{"formula": "gaseous Si(NMe2)3(OMe)", "case": "name: tris(dimethylamino)(methoxy)silane", "xc": "binary-encounter-Bethe (BEB) theory on G0W0 levels//ωB97X-D3(BJ)", "remark": "this method missed its lab check", "σ_max (total electron-impact ionization) [Å²]": 34.0}
{"formula": "a single Co adatom on monolayer 1T-ZrS2", "xc": "HSE06//r2SCAN+rVV10", "remark": "the same calculation in r2SCAN+rVV10 missed its lab check on barriers; the program warned about an electronic state; may depend on the cell and k-mesh; assumes that the spin changes freely along the path", "hopping barrier along the easiest diffusion direction [eV]": 0.524}
{"formula": "monoclinic ZrO2", "sg": "P21/c", "case": "C on O's site next to Sc on Zr's site, charge 0, spin 1/2, on the O site with 3 Zr at a mean 2.09 Å, about C1 symmetry, nucleus: Zr with 6 O at 2.11 to 2.29 Å and 1 C at 2.22 Å, 2.22 Å from the atom with the most spin", "xc": "PBEsol on HSE06 geometries", "remark": "this charge is never the stable one; the isotropic part is numerically unsure by about 3 MHz; the isotropic part lacks core polarization", "⁹¹Zr isotropic hyperfine coupling constant [MHz]": -33.8}
{"formula": "N2H4 adsorbed on bare bixbyite In2O3(111)", "case": "coverage 0.56 per nm², intact", "xc": "ωB97M-V//r2SCAN+rVV10", "E_ads (negative for stable adsorption) [eV]": -1.53}
{"formula": "Zn₄SeS₃", "sg": "P4̄3m, #215", "case": "point defect C(S), an ordered alloy", "xc": "r2SCAN", "remark": "this charge state isn't settled", "d_min(C–S), q = +2 [Å]": 1.72, "carbon displacement from the lattice site in the +2 charge state [Å]": 1.20}
{"formula": "clean rutile TiO₂(110)", "case": "ordered monolayer of the carboxylic acid C3H6O2 (R-COOH → RCOO* + H*, R = ethyl, H* on a surface anion)", "xc": "BEEF-vdW on rev-vdW-DF2 geometries", "remark": "not checked against measurements; sensitive to the slab's thickness; a small difference, which magnifies errors; at one density or more, protons moved, so the layer isn't quite the equation's product", "differential reaction energy per molecule from 2.61 to 3.49 molecules/nm² (negative = favorable) [eV]": -1.0}
{"formula": "O₃(ads) → O₂(ads) + O(ads) on the Ir(100) surface", "xc": "optB88-vdW//rev-vdW-DF2", "remark": "the same calculation in rev-vdW-DF2 missed its lab check; it probably has a faster way to split; no saddle, as the path falls straight to the products; a reactant or product has no intact minimum", "maximum energy along the proposed reaction path, relative to the gas-phase reactant [eV]": -3.10}
{"formula": "amorphous ternary oxide containing gallium and zinc in a mole ratio of 2 to 1", "case": "Ga atom (bonded to 4 O; 2.69 Å from the defect) at interstitial H (charge -1; as a hydroxyl; nearest metals Ga at 2.4 Å, Ga at 2.4 Å, Ga at 2.7 Å, Zn at 2.8 Å and Ga at 3.1 Å)", "xc": "r2SCAN", "remark": "such values missed their lab check; a learned potential made the glass; metals trap two of the electrons; includes a lasting rearrangement of the glass", "NQCC C_Q for Ga-71 [MHz]": 9.2, "quadrupolar asymmetry parameter ηQ": 0.75}
{"formula": "clean Al(111)", "case": "surface Al atom (bonded to 9 Al, and to Al of the adsorbate; 0.1 Å below the adsorbate-free surface's top heavy atom; one of 2 alike) beside the adsorbed product of the step AlCl3 → AlCl2* + Cl*, coverage 0.91 per nm²", "xc": "PBEsol ΔSCF on r2SCAN+rVV10 geometries", "remark": "its lab check passed, but had no case like this; the product may have lower forms", "BE(Al 2p3/2) relative to the Fermi edge with single-line experimental calibration [eV]": 72.46, "aluminum 2p3/2 core-electron binding energy shift (ΔCEBE) from the same level in the substrate [eV]": -0.19}
{"formula": "a-In–Ga–Zn–O with cation ratio In:Ga:Zn = 1:4:1", "case": "O atom (bonded to 3 Ga and 1 Zn; 2.91 Å from the defect) at interstitial H (charge -1; as a hydroxyl; nearest metals Ga at 2.3 Å, Ga at 2.5 Å, Ga at 2.5 Å, Ga at 2.9 Å and In at 3.3 Å)", "xc": "r2SCAN", "remark": "such values missed their lab check; a learned potential made the glass; metals trap two of the electrons, and in HSE06 such forms are almost never as stable as charge +1; includes a lasting rearrangement of the glass", "¹⁷O quadrupole coupling constant (C_Q) [MHz]": -2.29, "quadrupolar asymmetry parameter ηQ": 0.80}
{"formula": "Cr on W's site in free-standing monolayer 2H-WTe2", "xc": "dielectric-dependent range-separated hybrid r2SCAN", "remark": "a charge is only barely stable", "stable charge state at midgap Fermi level [e]": 0.00, "upper limit of the stable charge-state range [e]": 1, "most negative stable charge state [e]": -1}
{"formula": "interstitial O near the interface of amorphous HfO2 on amorphous InGaZnO4", "case": "3.8 Å into the amorphous HfO2 from interface 1, bonded to 3 Hf at charge +2, bonded to 1 Ga + 2 Hf + 1 In at charge -2", "xc": "HSE06", "remark": "one site in one model; the defect moves or rebonds away from this site", "integrated spin density in charge state +1 [μB]": 1, "O–Hf bond length, the shortest bond of the O atom, in charge state +1 [Å]": 2.034, "IAO atomic charge of O for the defect in charge state +1 [e]": -0.78, "largest Hirshfeld atomic magnetic moment, on O, in charge state +1 [μB]": 0.82}
{"formula": "[TiF₃(OH)(H₂O)₂]⁻(aq)", "case": "octahedral, doublet", "xc": "ωB97M-V/SMD//B3LYP-D4 with 12 explicit outer waters", "intrinsic atomic orbital charge summed over the explicit outer waters [e]": -0.15}
{"formula": "(1̄11) facet of monoclinic HfO₂ hydroxylated to 2.3 terminal and 2.3 bridging OH sites per nm²", "case": "band of the W-F stretch of F bonded to Hf and W (mixed with the Hf-F stretch of F bonded to Hf and W; skeletal bend at W bonded to five F and two O; one mode per cell) at the reacting site after the step O-H* + WF6 → O-WF5* + HF, 1.3 nm² cell", "xc": "rev-vdW-DF2", "remark": "other bonds also changed, which the equation doesn't show; the product may have lower forms", "mean length of the bonds involved in the stretch [Å]": 2.112}
{"formula": "reaction CH₃F* → CH₃* + F* on Si-terminated ZrSi₂(021) (axes c < a < b)", "xc": "RPBE//rev-vdW-DF2", "remark": "a structure isn't fully relaxed; the reactant is unbound in this method, so this means little", "activation energy from the adsorbed reactant [eV]": 0.83}
{"formula": "reaction Si3H8* → SiH3SiH2* + SiH3* on Co/Si-terminated CoSi(100) precovered with 3.2 Me-amd per nm²", "case": "1.56 nm² cell, Me-amd: N,N'-dimethylacetamidinate", "xc": "harmonic transition-state theory on RPBE//rev-vdW-DF2", "remark": "the layer has a lower arrangement that the search missed; the barrier may be far too high, as the path may not begin at the reactant's lowest pose; the barrier may be too low, as DFT didn't follow the whole path", "log10 of the reverse rate constant in s⁻¹ at 300 °C, per site at unit coverages": -18.1, "log10 of the reactive uptake coefficient at 300 °C, excluding site blocking by the layer": -46.1}
{"formula": "α-cristobalite SiO₂(101) with a single-silanol density of 4.9 nm⁻²", "case": "reaction Ga-O-H* + TiCl4 → Ga-O-TiCl3* + HCl (next cycle's ligand exchange; following O-H* + GaMe3 → O-GaMe2* + CH4 and then O-GaMe2* + H2O → O-GaMe(OH)* + CH4 and then O-GaMe(OH)* + H2O → O-Ga(OH)2* + CH4; the grafted Ga is bonded to one O and one OH of the surface), 1.63 nm² cell", "xc": "rev-vdW-DF2//r2SCAN+rVV10", "remark": "not checked against measurements; the starting surface has a lower form", "ΔE_ads of the pre-reaction complex (negative when bound) [eV]": -0.95, "reaction energy from separated reactants to separated products [eV]": -0.34, "E(separated products) − E(separated reactants) at the best site found [eV]": -0.44, "reaction energy ΔE from non-interacting reactants to adsorbed products, desorption not included [eV]": -0.62, "energy cost of releasing the product molecule from the surface into the gas phase [eV]": 0.28}
{"formula": "amorphous ternary oxide containing gallium and zinc in a mole ratio of 5 to 1", "case": "O atom (of a hydroxyl; neighbours Ga at 1.88 Å (which has 5 O), Ga at 2.07 Å (5 O); H at 0.989 Å; 0.99 Å from the defect) at interstitial H (charge -1; as a hydroxyl; nearest metals Ga at 2.3 Å, Ga at 2.6 Å, Ga at 2.7 Å, Zn at 3.0 Å and Ga at 3.2 Å)", "xc": "LAK on r2SCAN geometries", "remark": "such values missed their lab check; a learned potential made the glass; metals trap two of the electrons; includes a lasting rearrangement of the glass; the sign means little, as η is near 1", "¹⁷O quadrupole coupling constant (C_Q) [MHz]": -4.84, "quadrupolar asymmetry parameter ηQ": 0.87}
{"formula": "the aqueous cleavage of the Si-N bond of SiF3-NHBH2 (a cluster model of SiBN) by water", "case": "3 further explicit waters, in pure water, associative path", "xc": "ωB97M-V/C-PCM//B3LYP-D4", "remark": "this method missed its lab check; ωB97M-V's Si-N barriers are far below those from measured etch rates", "effective activation Gibbs energy at 25 °C (maximum rise above the lowest preceding minimum, reactants included) [kJ/mol]": 60.4, "log10(k_Eyring/s⁻¹) per bond at 25 °C in pure water": 2.2}
{"formula": "gaseous InCl2(OH)", "case": "name: dichloro(hydroxo)indium", "xc": "binary-encounter-Bethe (BEB) theory on G0W0 levels//ωB97X-D3(BJ)", "remark": "this method missed its lab check", "σ_max (total electron-impact ionization) [Å²]": 12.4}
{"formula": "the gas-phase protolysis Cu(P(CH3)3)Cp + HCl → Cu(P(CH3)3)Cl + CpH", "xc": "ωB97X-D3(BJ)", "change in entropy from reactants to products at 298 K and 1 bar [J/(mol K)]": 17.0, "ZPE contribution to the enthalpy of reaction [kJ/mol]": 11.7}
{"formula": "HfZrO₄ (HZO)", "sg": "P2₁, #4", "case": "point defect Crᵢ, an ordered alloy, with the pure elements as reservoirs", "xc": "HSE06", "remark": "a lower state may be missing; an unsure finite-size correction; a hybrid suits this metal reservoir poorly; not checked against measurements", "defect formation energy of the +5 charge state for EF at the valence band edge [eV]": -8.38}
{"formula": "Ti diffusion along the coincidence interface of Ru(0001) with Si-terminated 3C-SiC(111)", "case": "matched at 4:3 surface cells, rotated by 30°, SiC strained by 1.4% and 1.4%", "xc": "r2SCAN", "remark": "this method missed its lab check; an idealized interface", "substitutional Ti energy relative to the most stable Ti site there [eV]": 0.00, "ΔE(Ti_Ru–V_Ru) vs. the lowest-energy Ti configuration there [eV]": 2.05, "ΔE_int for Ti (interstitial or interstitialcy, relative to the most stable Ti state there) [eV]": 3.47}
{"formula": "zinc-blende ZnS(110) at one H₂S per top Zn, of which 1/3 have split into SH and H", "case": "surface S atom (bonded to H and Zn, and to Al of the adsorbate; donating an H bond to S; level with the adsorbate-free surface's top heavy atom; one of 2 alike) beside the adsorbed product of the step S-H* + AlMe3 → S-AlMe2* + CH4, coverage 0.82 per nm²", "xc": "HSE06 ΔSCF on r2SCAN+rVV10 geometries", "remark": "its lab check passed, but had no case like this; the surface is metastable, as it has a lower form; the product may have lower forms", "S 2p3/2 core ionization energy (relative to the vacuum level of the surface with no adsorbate, calibrated using one experimental peak) [eV]": 167.21, "sulfur 2p3/2 core-electron binding energy shift (ΔCEBE) from the same level in the substrate [eV]": 0.85}